Computed values

Si4GeC3 in P-43m, cubic, neutral C self-interstitial, 32-atom supercell, referenced to the pure elements by PET-OMAD-S (machine-learned potential) → formation energy 1.4 eV
ordered In0.6Al0.4P in Imm2, orthorhombic, neutral P monovacancy (site 1 of 3), 30-atom supercell, referenced to the pure elements by r2SCAN (remark: doubtful: it includes the strain energy of another functional's geometry) → formation energy 3.2 eV
Y3Sc2AlN6 in P3m1, trigonal, neutral Y-on-Sc antisite defect (site 2 of 2), 36-atom supercell, referenced to the pure elements by PBE → formation energy 0.6 eV
GeSi2N4 in Pm, neutral Ge vacancy (site 2 of 2), 28-atom cell, from the pure elements by PBE (remark: doubtful: it includes the strain energy of another functional's geometry) → formation energy 8.1 eV
ordered Ga0.5Al1.5O3 in R3, rhombohedral, neutral O monovacancy (site 2 of 2), 40-atom supercell, referenced to the pure elements by PBEsol → formation energy 5.6 eV
Ge3Si2C in P3m1, trigonal, neutral O interstitial, 24-atom supercell, referenced to the pure elements by LAK (remark: doubtful: it includes the strain energy of another functional's geometry) → formation energy -3.4 eV
TaW2C3 in P-6m2, hexagonal, neutral Ta-on-W antisite defect, 24-atom supercell, referenced to the pure elements by revTPSS (remark: doubtful: it includes the strain energy of another functional's geometry) → formation energy 0.0 eV
ordered Sc0.5Al0.5N in P4/mmm, tetragonal, neutral N monovacancy (next to 2 Al and 4 Sc), 32-atom supercell, referenced to the pure elements by PET-OMat-S+D3(BJ) (machine-learned potential) → formation energy 3.9 eV
Au2CuIn in P4/mmm, tetragonal, neutral In monovacancy, referenced to the elemental phases, 32 atoms per supercell, biaxial ε∥ = +1% in (001) by PBE → formation energy 0.6 eV
rock-salt PbSe in Fm-3m, neutral Se vacancy, 32-atom cell, Pb-rich by PBE (remark: doubtful) → formation energy 1.2 eV
ordered In0.5Al0.5As0.5P0.5 in Pmm2, orthorhombic, neutral In monovacancy, 32-atom supercell, referenced to the pure elements by r2SCAN (remark: doubtful: it includes the strain energy of another functional's geometry) → formation energy 4.2 eV
La3YO6 in P3m1, trigonal, neutral O self-interstitial, 30-atom supercell, referenced to the pure elements by SevenNet-0 (machine-learned potential) → formation energy 0.3 eV